Computed values

TiN in Fm-3m, step along [010] on the (100) surface, unreconstructed, one layer high, from the vicinal (601) surface with terraces 12.6 Å wide by GGA-PBEsol → reduction in step energy per period due to relaxation 512 meV, additional missing neighbours per period along the step compared with the terraces (within 2.53 Å) 2, period along the step edge 4.21 angstrom, h$_{step}$ 2.11 angstrom